{"formula": "bare (100) face of TiN", "case": "tricarbonyl(trimethylenemethane)ruthenium adsorbed on a full inhibitor layer of CF3C2H4SH (bound by CF3C2H4SH → C3H4SF3* + ½ H2; 5.6 per nm²), less one molecule per cell,, 1.78 nm² surface unit cell", "xc": "r²SCAN+rVV10", "remark": "its electronic state is in doubt", "d_min(O_molecule–F_inhibitor) [Å]": 2.79, "precursor Ru height above the top non-hydrogen atom of the undisturbed layer [Å]": 1.6, "net molecular charge in the adsorbed state (Bader partitioning) [e]": 0.03}